Simulation summary

According to PBEsol, a thin (001)-oriented layer of LiTiO2 (about 8 Å thick, with iron in place of the outermost titanium) has a vacuum work function of 3.6 eV. At the PET-MAD-S 1.6 (machine-learned potential) level, a (11-20)-oriented surface of TaInS2 (P-6m2) (d_slab = 6.7 Å) shows a specific surface energy of 1.1 J/m². At the PBE0@PBE level, ordered Mg0.5Zn0.5O (R3m) shows a calculated Eg of 4.1 eV. In experiments on Mg0.5Zn0.5O (alloy), the band gap is 4.5 eV (film). At the PBEsol level, a (0001)-oriented surface of Li3Bi (P6_3/mmc) (d_slab = 8.5 Å) shows a valence band maximum below the vacuum level of 3.0 eV. Experiment gives Li3Bi (Fm-3m) an ionisation energy of 3.6 eV (photoemissive threshold). According to PBE, a neutral Al vacancy (site 2 of 4) in Ti3Al5 (Pmmm) (supercell size: 32 atoms) has an electronic density of states near the Fermi level (within about 0.4 eV) of 0.637 states/eV per atom. At the r2SCAN level, Ti2ZnSi (Pmmm) shows a calculated Eg of 0.0 eV. According to PBEsol, a (110)-oriented surface of CrTaO4 (I4_1md) (d_slab = 7.0 Å) has a magnetic moment of 0.5 μB per atom. At the PBEsol+D3(BJ) level, a neutral O vacancy (next to 5 Mg and 1 Zn) in Mg2ZnO3 (P2_1/m) (supercell size: 24 atoms) shows a calculated largest energy gap near the Fermi level of 1.956 eV and a calculated HOMO-LUMO energy gap ΔEHL of 1.956 eV. According to SCAN, ordered La3AgSi0.5Ge0.5S7 (P3) has a hole effective mass mh* harmonically averaged over directions of 1.193 mₑ and an enthalpy of mixing ΔH_mix from the P63 end members La3AgSiS7 and La3AgGeS7 of 0.293 meV atom⁻¹. At the PBE level, Na-site Pt (site 2 of 2) in Na2Cd3S4 (P-43m) (substituted fraction x = 1/8) (remark: doubtful: it includes the strain energy of another functional's geometry) shows an energy of substitution of 3.8 eV. According to PBE, Si-site Al in GeSiN2O (Cm) (x_Al = 16.7%) has a total spin magnetic moment of the cell of 1 Bohr magnetons and a maximum local spin moment of 0.239 Bohr magnetons. According to PBE, TaNbC (P3m1) has a ΔHf of -0.6 eV per atom. According to PBEsol, the (100) surface of In2BAlN4 (I-4) (4.6 Å film) has an average nearest-neighbour interatomic distance of 1.752 Å, a vertical distance between the film's topmost and bottommost nuclei of 3.105 Å and a closest atom–atom distance of 1.519 Å. According to SevenNet-0 (machine-learned potential), As-site Si (next to 3 Ga and 1 In) in InGa2As3 (Imm2) (substituted fraction x = 1/15) has an energy of substitution of 0.8 eV. At the HSE06 level, a (10-10)-oriented surface of Al5GaN6 (P31m) (d_slab = 9.4 Å) shows a valence band maximum below the vacuum level of 6.6 eV. At the PBE level, a neutral Hf-on-Si antisite in HfSiC2 (R3m) (under +2.25% of biaxial strain in the (0001) plane (on the ordered crystal's own axes), 28-atom cell) shows an average outward breathing displacement of the defect's nearest neighbours of 0.200 Å and a displacement d_max of the most displaced host atom of 0.213 Å.